First-principles data

[RPBE on rescaled rev-vdW-DF2 geometries] interstitial S atom beneath the Al3Ti(110) surface with Al termination, 1.4 S/nm², most stable site at a depth of 2.15–5 Å (remark: the same calculation in rev-vdW-DF2 missed its lab check on pure metals; metastable, as a structure with a displaced host atom lies over 1 eV lower): sulfur absorption energy from H2S gas with release of H2 gas (positive = endothermic) = 2.27 eV, energy referenced to sulfur adsorbed on the surface = 3.96 eV
[DFT-r2SCAN] amorphous mixed oxide of indium, gallium and zinc in the atomic proportions 1:1:4, H atom (neighbours Zn at 1.75 Å (which has 3 O), Zn at 1.76 Å (3 O), Zn at 2.00 Å (2 O); nearest O at 2.79 and 2.86 Å) at an O vacancy holding one H (charge -1; as H on metal; the missing O was bonded to 1 In and 3 Zn; nearest metals Zn at 1.7 Å, Zn at 1.9 Å, Zn at 2.0 Å, In at 2.4 Å and Zn at 3.6 Å) (remark: such values missed their lab check, which had only other elements; a learned potential made the glass; it may ionize in a larger cell; metals trap two of the electrons, and in HSE06 such forms are almost never as stable as charge +1; includes a lasting rearrangement of the glass): ²H quadrupolar coupling constant (C_Q) = -0.032 MHz, quadrupole asymmetry parameter η = 0.74
[DD-PBE0] a-In-Si-Zn-O (In:Si:Zn = 3:1:2) containing an H_i defect, N = 145 atoms, sample 1 (remark: a learned potential made the glass; not checked against measurements): conduction band minimum minus the (+1/-1) transition level from the lowest formation energy over sites in each charge state (only the hydride included for -1) = -0.56 eV, depth of the thermodynamic transition level ε(+1/-1) below the CBM, using the most stable site for each charge = -0.33 eV
[r2SCAN molecular dynamics] WS2, recoiling W atom, 2H stacking, CN = 6 (S), 150-atom cell, 0 K, cell parameters from r2SCAN+rVV10, launched about 3° from a bond line, towards the bonded atom, 3° off the nearest bond, 130° to c, miss distance 0.1 Å from the S atom 2.4 Å in front: max. PKA displacement (E_PKA = 6.91 eV) = 0.83 Å, max. PKA displacement (E_PKA = 11.9 eV) = 1.41 Å, max. PKA displacement (E_PKA = 17.2 eV) = 2.53 Å, max. PKA displacement (E_PKA = 20.6 eV) = 3.14 Å, max. PKA displacement (E_PKA = 24.8 eV) = 4.22 Å, max. PKA displacement (E_PKA = 27.1 eV) = 4.46 Å